First-principles data

Crystal & Space group & Case & Theory & Remark & Result \\
\hline
In2GaAlO6 & P-6m2 & +2.25% uniaxial strain along [0001] & SevenNet-0+D3(BJ) (machine-learned potential) & - & strain-induced change in total energy 3.418 meV atom⁻¹; uniaxial stress σ (positive in tension) 4.309 GPa \\
CuPt-ordered In2PAs & R3m & +1% biaxial strain in the (0001) plane & GFN1-xTB (tight binding) & without LO-TO splitting & maximum zone-center phonon frequency (no LO-TO splitting) 321 cm-1 \\
monoclinic Mg4ZrSiO8 & C2/m, no. 12 & - & SevenNet-l3i5 (machine-learned potential) & - & heat of formation -2.7 eV atom⁻¹ \\
trigonal Cd2SeTe & P3m1, no. 156 & - & PET-OMat-S (machine-learned potential) & - & modulus of rigidity (Hill average) 13.71 GPa; Young's modulus (Voigt–Reuss–Hill average) 36.78 GPa; elastic constant C11 58.18 GPa; elastic constant C12 31.64 GPa; elastic constant C13 25.69 GPa; elastic constant C33 65.39 GPa \\